DFT results

aqueous oxidation of the Si-Si bond of SiF-Si across the dimer of a nine-atom cage cut from Si(100) and capped with H (a cluster model of silicon) by peracetic acid, stepwise oxidation mechanism, 3 additional explicit waters, etchant concentration 1 mol/L by ωB97M-V/SMD//B3LYP-D4 (remark: this method missed its lab check; the change with temperature is unreliable) -> Gibbs free energy barrier at 80 °C (largest rise from the reactants or any preceding minimum) 81.1 kJ mol⁻¹, log₁₀(k_TST/s⁻¹) per bond (80 °C, [etchant] = 1 M) 0.9
OH⁻-mediated Ge–O bond scission in the GeO2 model cluster GeCl2(OH)-OGeH3 in water, 3 extra explicit H2O, [etchant] = 1 M, associative pathway by ωB97M-V/SMD//B3LYP-D4 (remark: this method missed its lab check; the change with temperature is unreliable) -> Gibbs free energy barrier at 80 °C (largest rise from the reactants or any preceding minimum) 59.5 kJ mol⁻¹, log₁₀(k_TST/s⁻¹) per bond (80 °C, [etchant] = 1 M) 4.1
the aqueous cleavage of the Hf-O bond of Hf(OH)3-OAl(OH)2(H2O) (a cluster model of doped or mixed HfO2) by OH⁻, 3 further explicit waters, etchant at 1 mol/L, hydrolysis by ωB97M-V/SMD//B3LYP-D4 (remark: this method missed its lab check; the change with temperature is unreliable; the metal has fewer neighbors than in many solids, so may react far more easily than its film; the metal may hold too few waters; ωB97M-V's barriers on metals are below measured ones; forms with a further bridge, which can be much lower, were left out) -> Gibbs free energy barrier at 80 °C (largest rise from the reactants or any preceding minimum) 47.6 kJ mol⁻¹, log₁₀(k_TST/s⁻¹) per bond (80 °C, [etchant] = 1 M) 5.8
aqueous cleavage of the Si-N bond of SiH(NH2)2-NHSiH3 (a cluster model of hydrogen-rich nitride or polysilazane) by F⁻, 3 extra explicit H2O, [etchant] = 1 M, associative pathway by ωB97M-V/SMD//B3LYP-D4 (remark: this method missed its lab check; the change with temperature is unreliable; ωB97M-V's Si-N barriers are far below those from measured etch rates) -> Gibbs free energy barrier at 80 °C (largest rise from the reactants or any preceding minimum) 79.8 kJ mol⁻¹, log₁₀(k_TST/s⁻¹) per bond (80 °C, [etchant] = 1 M) 1.1
Ge–N bond scission in Ge(OH)3-NH2 (oxidized Ge nitride surface cluster) by aqueous H2O2 with retention of the O–O bond, 3 extra explicit H2O, [etchant] = 1 M, associative pathway by ωB97M-V/SMD//B3LYP-D4 (remark: this method missed its lab check; the change with temperature is unreliable) -> Gibbs free energy barrier at 80 °C (largest rise from the reactants or any preceding minimum) 64.3 kJ mol⁻¹, log₁₀(k_TST/s⁻¹) per bond (80 °C, [etchant] = 1 M) 3.4
the aqueous cleavage of the As-O bond of As(OH)2-OAs(OH)2 (a cluster model of the native oxide of a III-V compound of As) by H3PO4, 3 further explicit waters, etchant at 1 mol/L, direct path with no adduct by ωB97M-V/SMD//B3LYP-D4 (remark: this method missed its lab check; the change with temperature is unreliable) -> Gibbs free energy barrier at 80 °C (largest rise from the reactants or any preceding minimum) 68.9 kJ mol⁻¹, log₁₀(k_TST/s⁻¹) per bond (80 °C, [etchant] = 1 M) 2.7, Gibbs free energy barrier at 160 °C (largest rise from the reactants or any preceding minimum) 82.4 kJ mol⁻¹, log₁₀(k_TST/s⁻¹) per bond (160 °C, [etchant] = 1 M) 3.0
the aqueous cleavage of the In-As bond of In(OH)2(H2O)-AsH2 (a cluster model of InAs) by acetic acid, 3 further explicit waters, etchant at 1 mol/L, a path on which the metal first binds the new group by ωB97M-V/SMD//B3LYP-D4 (remark: this method missed its lab check; the change with temperature is unreliable; the metal has fewer neighbors than in many solids, so may react far more easily than its film; the metal may hold too few waters; ωB97M-V's barriers on metals are below measured ones) -> overall free-energy barrier ΔG‡ (80 °C, largest climb from the reactants or any earlier minimum, even an off-pathway one) 99.0 kJ mol⁻¹, log₁₀(k_TST/s⁻¹) per bond (80 °C, [etchant] = 1 M) -1.8
F⁻-mediated splitting of SiF3-OSiH3 (SiO2 model cluster) at its Si–O bond under aqueous conditions, 3 extra explicit H2O, [etchant] = 1 M, associative pathway by ωB97M-V/SMD//B3LYP-D4 (remark: this method missed its lab check; the change with temperature is unreliable; rough, as its top isn't a saddle) -> Gibbs free energy barrier at 80 °C (largest rise from the reactants or any preceding minimum) 56.4 kJ mol⁻¹, log₁₀(k_TST/s⁻¹) per bond (80 °C, [etchant] = 1 M) 4.5